DFT results

CaCu$_{8}$Ho$_{8}$Pb$_{7}$ [Fmm2, #42] by r2SCAN → E$_{form}$ -0.33 eV per atom